First-principles data

Within PET-MAD-S 1.6 (machine-learned potential), tetragonal Ti$_5$MoCu$_2$ (space group I4/mmm, No. 139) is found to have a single-crystal elastic constant C44 of 75.92 GPa, a ν$_H$ of 0.345, an isotropic aggregate V$_P$ of 5.373 km/s, a transverse wave speed c$_T$ in a polycrystalline solid of 2.613 km/s and a Debye temperature from elastic wave velocities of 352.3 K.
Within PBEsol, a Mg dopant on a Cu site (MgCu) in chalcopyrite CuGaTe$_2$ (biaxial ε$_∥$ = +2% on (001), doping level 1/8) is found to have a unit-cell edge length a of 6.104 Å, a unit cell dimension c of 11.91 Å, a mean dopant-site bond length (CN = 4) of 2.768 Å and a change in cell volume per atom of 2.065 %.
Within HISS+SOC, a (010)-oriented monoclinic CdSbO$_2$Cl surface (space group P2$_1$/m, No. 11) (6.0 Å slab) is found to have an E$_{vac}$ − E$_{VBM}$ of 6.81 eV.
Within r²SCAN, a (10-10)-oriented hexagonal TaCrAlC surface (space group P6$_3$mc, No. 186) (10.3 Å slab) is found to have a calculated E$_{gap}$ of 0.00 eV.
Within r²SCAN, cubic NbNiSn (space group F-43m, No. 216) is found to have an enthalpy of formation of -0.19 eV per atom.
monoclinic Sc$_5$GeTe$_5$ (space group C2/m, No. 12) was studied in LDA, where its density of states within about 0.4 eV of the Fermi energy equals 0.332 states/eV per atom.
Within rev-vdW-DF2, monoclinic MnAsS$_4$ (space group C2/m, No. 12) is found to have a V/N of 18.9 Å3/atom.
barium platinate (space group C2/m) was studied in PBEsol, where its VRH shear modulus G equals 32.63 GPa, its Hill Young's modulus E$_H$ equals 86.63 GPa, its ν$_H$ equals 0.328, its isotropic aggregate V$_P$ equals 3.896 km/s, its transverse wave speed c$_T$ in a polycrystalline solid equals 1.973 km/s and its Debye temperature from elastic wave velocities equals 266.6 K.
Within PET-MAD-S 1.6 (machine-learned potential), orthorhombic CaH$_2$F$_4$ (space group Fddd, No. 70) is found to have an enthalpy of formation of -2.81 eV per atom.
tetragonal ordered Hf$_{2.5}$Ti$_{0.5}$Ni$_2$Zn (space group I4/mmm, No. 139) was studied in GAM (remark: doubtful: it includes the strain energy of another functional's geometry), where its energy relative to the composition-weighted average of Ti$_3$Ni$_2$Zn and Hf$_3$Ni$_2$Zn in their P4/mmm forms equals 16.53 meV atom⁻¹.
Within HSE06, the (10-11) surface of Y4SeS2 (space group R-3m) (16.6 Å film) is found to have a density of states within about 0.2 eV of the Fermi energy of 0.471 states/eV per atom.
Within PBEsol, monoclinic BaAuNiF$_6$ (space group C2, No. 5) is found to have a total magnetic moment per atom of 0.11 Bohr magnetons per atom.
Within TM, the (010) surface of NbCrTe5 (space group P21/m) (9.6 Å film) is found to have a workfunction of 4.85 eV.
Within HSE06, a neutral Br vacancy (site 3 of 3) in Sr4BiBr5 (space group C2/m) (30-atom cell) is found to have a calculated largest eigenvalue gap in the neighborhood of the Fermi level of 0.730 eV, a calculated energy gap between occupied and unoccupied states of 0.730 eV, a net spin magnetization integrated over the cell of 1 Bohr magnetons and a maximum site-projected spin moment of 0.056 Bohr magnetons.
Within r²SCAN, the neutral Ga vacancy (VGa) in hexagonal MgPt$_2$Ga (space group P6$_3$/mmc, No. 194) (32-atom cell, chemical potentials of the pure elements) is found to have a formation energy of 2.58 eV.
a (11-20)-oriented hexagonal Nb$_4$CuGaC$_2$ surface (space group P-6m2, No. 187) (4.7 Å slab) was studied in PBEsol, where its density of states within about 0.2 eV of the Fermi energy equals 0.590 states/eV per atom.
rhombohedral Ti$_3$Si$_4$C$_7$ (space group R3m, No. 160) was studied in r²SCAN+D3(BJ), where its calculated largest eigenvalue gap in the neighborhood of the Fermi level equals 1.071 eV and its calculated energy gap between occupied and unoccupied states equals 1.071 eV.
Within PBEsol, Nb substituting for Sc in Mg6LaSc (space group P4/mmm) (1 in 4) is found to have a density of states within about 0.4 eV of the Fermi energy of 0.594 states/eV per atom.
a (100)-oriented tetragonal K$_2$MnI$_5$ surface (space group I4mm, No. 107) (4.2 Å slab) was studied in HSE06, where its surface energy σ equals 0.09 J/m^2.
Within HSE06, cubic Nb$_{15}$In (space group Pm-3m, No. 221) is found to have a density of states within about 0.4 eV of the Fermi energy of 0.869 states/eV per atom.
Within PET-OMat-S (machine-learned potential), tetragonal AgZnTe$_2$ (space group I-42d, No. 122) is found to have a V/N of 30.6 Å3/atom.
Within LDA, tetragonal ordered Ga$_{0.5}$Al$_{0.5}$Bi (space group I-42d, No. 122) (remark: doubtful: it includes the strain energy of another functional's geometry) is found to have an enthalpy of formation of 0.07 eV per atom.
Within RS-DDH, the neutral O vacancy (VO) (4-fold site) in rhombohedral Sr$_2$BiNbO$_6$ (space group R3, No. 146) (supercell size: 30 atoms) (remark: doubtful) is found to have a calculated largest eigenvalue gap in the neighborhood of the Fermi level of 2.042 eV.
Within HSE06, an In dopant on a Ge site (InGe) in tetragonal Y$_2$GeMoO$_8$ (space group I-4, No. 82) (on 1 of 4 sublattice sites) (remark: doubtful: it includes the strain energy of another functional's geometry) is found to have a substitutional energy of 4.16 eV.
hexagonal CaLaPt$_4$In$_2$ (space group P-6m2, No. 187) was studied in HSE06 (remark: doubtful: it includes the strain energy of another functional's geometry), where its enthalpy of formation equals -0.95 eV per atom.
Within r²SCAN+D3(BJ), rhombohedral Bi$_2$SSe$_2$ (space group R3m, No. 160) is found to have an electron band mass of 0.19 m₀.
SrRu2O6 (space group P-31m) was studied in HSE06 (remark: doubtful: the run may have ended in a false, metastable or unconverged electronic or spin state), where its calculated energy gap between occupied and unoccupied states equals 0.182 eV.
a (110)-oriented tetragonal MgTiCuIn surface (space group P4mm, No. 99) (4.3 Å slab) was studied in r²SCAN, where its workfunction equals 3.89 eV.
The (11-20) surface of Ga3N2P (space group P3m1) (5.1 Å film) was studied in HSE12, where its calculated E$_{gap}$ equals 1.97 eV.
Within r²SCAN+D3(BJ), triclinic ordered Cd$_{0.5}$Hg$_{0.5}$VO$_3$ (space group P1, No. 1) is found to have a V/N of 14.9 Å3/atom.
Within r²SCAN, a film with its surfaces parallel to the (010) planes of Au$_2$Ag$_6$Sb (film thickness ~13 Å, plane indexed on the ordered lattice, Hg replacing the outermost Ag atoms) is found to have a workfunction of 4.41 eV.
Within HSE03, the (10-10) surface of La3Bi2Se (space group P-3m1) (7.8 Å film) is found to have a density of states within about 0.2 eV of the Fermi energy of 0.608 states/eV per atom.